Computed values

Zn2HgAsI3 (space group Pm, monoclinic); HSE06; computed band gap Eg: 1.72 eV
BiIn2SbTe6 (space group Cm, monoclinic), strained +6.75% in shear between [100] and [010]; HSE06+D3(BJ) (remark: doubtful: the k-mesh, or the interpolation on it, may be too coarse); average DOS within approximately ±0.2 eV of the Fermi level: 0.045 states/eV per atom
Ru2SiGe3 (space group P3m1); PBEsol; average DOS within approximately ±0.2 eV of the Fermi level: 0.515 states/eV per atom; intraband plasma frequency ωp (isotropic average): 3.886 eV; bare in-plane plasma frequency ωp,ab: 4.242 eV; intraband plasma frequency ωp (E ∥ c): 3.053 eV; direction-averaged ρλ: 14.63 10⁻¹⁶ Ω m²; ab-plane ρ × λ: 12.42 10⁻¹⁶ Ω m²
CaIrAs (space group P-6m2); PBEsol; ab-plane ρ × λ: 7.881 10⁻¹⁶ Ω m²; c-axis resistivity–mean free path product: 27.10 10⁻¹⁶ Ω m²
MoNi4 (space group R-3m); WC; magnetic moment: 0.35 Bohr magnetons per atom
YCuSnS3 (space group P2_1/m, monoclinic); LDA (remark: doubtful: it includes the strain energy of another functional's geometry); E_form: -1.20 eV/atom
PdNi2AgIn2 (space group Cmmm); MACE-MPA-0 (machine-learned potential); B0: 88 GPa
Ga2GeTe (space group I-42d, tetragonal), +2% (001) biaxial strain; r2SCAN; E(ε) − E(0): 5.721 meV/atom; direction-averaged in-plane stress σip (positive for tension): 1.681 GPa
LaSi2 (space group P6_3mc, hexagonal); r2SCAN; intrinsic resistivity at 300 K: 30.0 μΩ cm; vs measured: LaSi2 (I41/amd): resistivity = 236 μΩ cm (293 K)
CaZn2WAs4 (space group I-42m, tetragonal); LDA; average DOS within approximately ±0.2 eV of the Fermi level: 0.117 states/eV per atom
ordered SnSe0.5Te0.5 (space group Pmm2, orthorhombic); r2SCAN; average volume per atom: 30.6 A^3/atom
CdIn2HfO6 (space group R3, rhombohedral); rMS-RPBEl; electron effective mass m*: 0.26 mₑ